Relaxed structures from a DFT study of an O vacancy near the interface of GeO2 on Ge(001)

They can include metastable forms and reference structures, such as a clean host or a free molecule. Learned potentials proposed many of the starting structures, and made any amorphous part.

A reaction's end (Ge124H8O63), relaxed in HSE06:
195
Lattice="11.3532 0 0 0 11.3532 0 0.4811 -0.3806 28.5721" pbc="T T T"
O 5.034 4.882 0.102
H 4.385 9.26 0.095
O 5.932 0.386 0.606
O 3.171 2.861 0.832
O 8.574 8.281 0.832
H 11.125 5.47 1.059
Ge 7.234 1.349 1.333
Ge 2.055 7.485 1.331
Ge 9.771 9.501 1.333
Ge 1.96 1.696 1.421
Ge 4.296 4.069 1.488
Ge 3.876 9.207 1.519
Ge 10.168 4.402 1.587
Ge 7.425 7.144 1.611
Ge 0.194 8.418 2.673
Ge 3.033 11.217 2.699
Ge 8.634 11.216 2.688
Ge 0.186 2.783 2.769
Ge 5.905 2.793 2.806
Ge 2.961 5.662 2.75
Ge 5.739 8.374 2.873
Ge 8.693 5.638 3.028
Ge 10.088 1.292 4.111
Ge 4.474 1.282 4.151
Ge 1.561 4.228 4.195
Ge 1.517 9.906 4.152
Ge 7.193 9.88 4.179
Ge 7.241 4.175 4.308
Ge 4.401 6.927 4.288
Ge 10.193 7.071 4.265
Ge 3.017 2.749 5.534
Ge 8.7 2.711 5.601
Ge 2.954 8.444 5.577
Ge 8.671 8.481 5.58
Ge 0.114 11.274 5.605
Ge 0.186 5.605 5.675
Ge 5.804 5.551 5.714
Ge 5.84 11.277 5.65
Ge 1.567 1.357 6.969
Ge 10.092 4.16 7.028
Ge 7.262 7.039 7.004
Ge 4.389 9.843 7.014
Ge 7.271 1.33 7.053
Ge 4.383 4.12 7.072
Ge 1.589 7.028 7.066
Ge 10.057 9.868 7.051
Ge 2.964 -0.072 8.396
Ge 0.169 2.749 8.432
Ge 8.656 5.601 8.409
Ge 5.828 8.431 8.428
Ge 11.481 8.428 8.448
Ge 8.659 -0.082 8.491
Ge 5.832 2.728 8.463
Ge 2.988 5.582 8.475
Ge 4.377 1.315 9.847
Ge 7.246 4.196 9.835
Ge 1.566 9.857 9.827
Ge 10.11 1.339 9.87
Ge 1.559 4.157 9.887
Ge 4.428 7.009 9.865
Ge 10.051 7 9.861
Ge 7.22 9.841 9.886
Ge 8.685 2.8 11.23
Ge 2.998 8.458 11.243
Ge 5.752 -0.111 11.271
Ge 11.518 -0.111 11.271
Ge 2.993 2.733 11.299
Ge 5.823 5.574 11.28
Ge 11.468 5.579 11.267
Ge 8.64 8.415 11.301
Ge 7.191 1.391 12.547
Ge 1.557 7.033 12.607
Ge 1.596 1.266 12.71
Ge 4.4 4.176 12.721
Ge 10.08 4.169 12.724
Ge 7.2 6.994 12.718
Ge 10.098 9.835 12.695
Ge 4.353 9.851 12.76
Ge 8.588 -0.017 13.913
Ge 5.839 2.721 14.092
Ge 11.534 2.69 14.071
Ge 2.923 5.629 14.052
Ge 8.647 5.607 14.125
Ge 5.745 8.393 14.146
Ge 11.564 8.403 14.112
Ge 2.953 -0.114 14.267
Ge 7.257 9.885 15.345
Ge 10.038 1.266 15.392
Ge 1.584 4.146 15.454
Ge 7.251 4.141 15.516
Ge 10.142 6.975 15.514
Ge 4.491 1.296 15.6
Ge 4.217 7.043 15.592
Ge 1.523 9.777 15.739
Ge 9.13 8.936 16.553
Ge 10.843 10.758 16.728
Ge 8.937 2.911 16.813
Ge 3.312 3.069 16.843
Ge 5.609 5.442 16.755
Ge 5.965 -0.161 16.917
Ge 11.318 5.298 16.855
O 10.077 4.137 17.336
Ge 2.921 8.408 17.311
O 4.46 4.283 17.476
H 6.867 0.696 17.805
O 6.488 6.457 17.936
H 0.6 5.729 18.155
O 8.437 8.751 18.18
O 2.529 2.412 18.285
O 10.715 0.085 18.369
O 8.457 2.189 18.36
Ge 4.65 9.776 18.412
O 2.099 7.473 18.645
O 10.7 7.44 19.416
O 3.846 10.951 19.438
O 6.641 3.885 19.479
Ge 6.38 7.169 19.512
O 5.584 8.736 19.54
Ge 9.196 8.307 19.681
O 1.032 9.735 19.749
Ge 8.147 3.039 19.843
Ge 2.453 2.948 19.936
Ge 0.96 8 19.883
Ge 10.976 10.749 19.941
O 0.923 3.716 20.188
O 3.703 4.105 20.265
O 9.467 4.075 20.286
O 7.918 7.335 20.358
O 5.4 6.155 20.544
O 9.642 9.766 20.537
Ge 5.37 4.417 20.571
Ge 3.784 0.308 21.018
O 11.336 0.713 20.974
O 2.613 1.58 20.987
O 7.885 1.945 21.173
O 5.39 0.893 21.349
Ge 10.91 3.92 21.252
H 5.517 9.055 21.342
O 1.269 7.626 21.556
O 11.029 5.436 22.039
Ge 6.428 2.035 22.139
O 5.828 3.688 22.103
O 3.292 10.519 22.218
H 6.449 6.724 22.313
O 5.702 9.043 22.295
O 10.768 2.798 22.568
Ge 11.215 1.123 22.66
Ge 0.511 6.699 22.855
O 10.011 0.092 23.32
Ge 4.4 9.66 23.268
O 3.477 2.737 23.592
O 1.264 0.97 23.685
O 10.505 7.426 23.719
O 6.806 1.638 23.773
Ge 6.356 6.611 23.789
H 3.875 3.561 23.893
O 1.833 6.216 23.893
O 3.389 8.514 24.071
O 4.729 5.906 24.165
O 7.906 5.85 24.25
O 5.037 10.781 24.438
Ge 2.178 2.148 24.586
Ge 3.315 6.861 24.603
Ge 6.55 0.217 24.741
O 7.934 10.511 24.719
Ge 9.403 6.578 24.828
O 6.287 8.058 24.805
Ge 9.566 -0.223 24.982
O 1.166 3.482 25.029
O 10.376 5.261 25.374
O 10.564 9.828 25.563
H 9.618 1 25.873
O 2.893 1.356 25.954
O 8.836 7.684 26.083
Ge 11.481 4.227 26.188
O 3.136 6.808 26.341
Ge 7.121 7.984 26.336
O 6.416 0.77 26.395
O 1.765 10.079 26.601
Ge 11.541 9.401 26.919
O 10.534 2.972 26.959
O 0.462 7.681 26.998
Ge 2.671 0.106 27.12
O 6.428 6.582 27.123
O 6.763 9.4 27.279
O 1.122 5.047 27.371
Ge 1.821 6.664 27.498
O 4.206 10.823 27.634
Ge 5.943 10.927 27.563
O 8.166 4.353 27.663
Ge 9.383 3.236 28.27
Ge 6.967 5.452 28.346
O 10.811 9.913 28.425
O 1.768 0.729 28.479
O 8.621 1.674 28.561
